At the PBEsol level, MgSnZn2O4 (010) (Cm) (slab thickness = 6.7 Å) shows a calculated energy gap of 2.2 eV. According to r2SCAN, a neutral O vacancy (next to 1 Mn and 1 W) in Ba3Mn2WO9 (P-3m1) (30-atom cell) (remark: doubtful: the moment doesn't fit the electron count, so bands are partly filled on this k-mesh) has a calculated occupied-unoccupied gap of 0.000 eV.